Computed values

Zr4Nb2C3S3 (C2/c, no. 15); r2SCAN; electronic density of states at the Fermi level N(EF): 0.37 per eV per atom
Sc3Nb (I4/mmm, no. 139); r2SCAN; electronic density of states at the Fermi level N(EF): 0.79 per eV per atom
GdSb2 (Cmce, no. 64); r²SCAN+rVV10; electronic density of states at the Fermi level N(EF): 0.25 per eV per atom
V2Rh5Ga (Pbam, no. 55); r2SCAN; electronic density of states at the Fermi level N(EF): 0.80 per eV per atom
SrNi3As2 (C2/m, no. 12); r2SCAN; electronic density of states at the Fermi level N(EF): 0.75 per eV per atom
Ca2NiIrSb2 (Ibam); r2SCAN; electronic density of states at the Fermi level N(EF): 0.43 per eV per atom
Zr6FeRh5 (Cmmm); r2SCAN; electronic density of states at the Fermi level N(EF): 0.78 per eV per atom
CaInSe2 (P4/mmm, no. 123); r²SCAN+rVV10; electronic density of states at the Fermi level N(EF): 0.28 per eV per atom
NbS (Cm); r2SCAN; electronic density of states at the Fermi level N(EF): 0.18 per eV per atom
LaMg2Zn4 (I4/mmm, no. 139); r2SCAN; electronic density of states at the Fermi level N(EF): 0.38 per eV per atom
Mg2AgGe (P4/mmm); r2SCAN; electronic density of states at the Fermi level N(EF): 0.28 per eV per atom
Ni15SnSb4 (P4/mmm); r2SCAN; electronic density of states at the Fermi level N(EF): 0.82 per eV per atom
LaRh2In2 (P4/nmm, no. 129); r2SCAN; electronic density of states at the Fermi level N(EF): 0.50 per eV per atom
Sc3SiSe2 (Immm, no. 71); r2SCAN; electronic density of states at the Fermi level N(EF): 0.32 per eV per atom
BaMg2PtGe (I4mm, no. 107); r2SCAN; electronic density of states at the Fermi level N(EF): 0.46 per eV per atom
Zr3TiRh2 (P4mm, no. 99); r2SCAN; electronic density of states at the Fermi level N(EF): 0.69 per eV per atom